[AM05] Si5C3Ge2 [I-4m2, #119]: theoretical Eg = 0.0 eV
[r2SCAN+SOC] cobalt aluminum silicide (Co2AlSi2) [P-3m1, #164]: theoretical Eg = 0.0 eV
[SCAN] Sc2PN [R-3m, #166]: average DOS within approximately ±0.2 eV of the Fermi level = 0.138 states/eV per atom
[DFT-PBEsol] In3PAsSb [Cm, #8]: θD from elastic constants = 234.9 K
[DFT-r2SCAN] ordered Si0.5Ge0.125Sn0.375 [Pmm2, #25], at 1 GPa (remark: without LO-TO splitting): highest phonon wavenumber at q = 0 (without LO–TO splitting) = 439 1/cm
[DFT-HSE06] Ca2SeF2 [I4/mmm]: volume = 18 Å3/atom
[DFT-HSE06] tungsten telluride (W3Te4) [P63/m, #176]: volume = 24 Å3/atom
[optB88-vdW] lanthanum zinc silicide (LaZn4Si3) [P4/mmm, #123]: average DOS within approximately ±0.2 eV of the Fermi level = 0.239 states/eV per atom
[r2SCAN+D3(BJ)] ErHBr2 [P63/mmc, #194]: net magnetization = 0.7 μ_B/atom
[DFT (LDA)] TaNb3Co4Ge4 [P-43m]: theoretical Eg = 1.1 eV
[DFT-PBEsol] rubidium zinc chloride (Rb2ZnCl4) [I4/mmm, #139] (remark: without LO-TO splitting): highest phonon wavenumber at q = 0 (without LO–TO splitting) = 219 1/cm
[HSE06+D3] LaGaO2S [P4mm]: mass density = 5.446 g/cm^3, mean nearest-neighbour (NN) spacing = 2.139 Å, cell length a = 3.840 Å, unit-cell edge length c = 5.638 Å, mean bond length between the La site and its 4 nearest neighbours = 2.392 Å